DFT results

| crystal | space group | method | result |
|---|---|---|---|
| BaCsCl3 | Pnma, orthorhombic | r²SCAN+rVV10 | formation enthalpy -2.68 eV per atom |
| PdNa2O3 | C2/m, monoclinic | HSE06+D3 | volume 10.5 Å3/atom |
| CsCu3S2 | C2/m | r²SCAN+rVV10 | net magnetic moment μ 0.00 μ_B/atom |
| VHfLi2O4 | P-1, triclinic | r²SCAN | net magnetic moment μ 0.00 μ_B/atom |